Simulation summary

## Lu$_2$CuAl$_3$ (#166)
r2SCAN meta-GGA results
total magnetic moment per atom: 0.00 μB/atom

## GeSi$_5$ (#36)
HSE06+D3 results
total magnetic moment per atom: 0.00 μB/atom

## Mg$_7$Cd$_8$SnSi$_{16}$P$_{32}$ (#3)
HSEsol results
total magnetic moment per atom: 0.00 μB/atom

## ZnBeTe$_2$ (#160)
r2SCAN meta-GGA results
total magnetic moment per atom: 0.00 μB/atom

## CdIn$_4$As$_4$Te (#164)
r2SCAN+rVV10 results
remark: the magnetic order is undecided
total magnetic moment per atom: 0.03 μB/atom

## Mn3VON3 (R3m)
r2SCAN meta-GGA results
total magnetic moment per atom: 0.62 μB/atom

## ThUPt$_2$ (#59)
r2SCAN meta-GGA results
total magnetic moment per atom: 0.00 μB/atom

## CsMo$_{20}$Sb$_8$P$_{16}$ (#187)
r2SCAN+rVV10 results
total magnetic moment per atom: 0.00 μB/atom

## Sc$_2$Mo$_3$O$_{12}$ (#15)
r2SCAN meta-GGA results
total magnetic moment per atom: 0.00 μB/atom

## Ca$_{13}$Cd$_4$O$_{17}$ (#123)
r2SCAN meta-GGA results
total magnetic moment per atom: 0.00 μB/atom

## Ca$_{36}$IrN$_{11}$Te$_{18}$ (#150)
HSEsol results
total magnetic moment per atom: 0.00 μB/atom

## RaHf$_3$V$_8$O$_{24}$ (#2)
r2SCAN+U results
remark: the magnetic order is undecided
total magnetic moment per atom: 0.06 μB/atom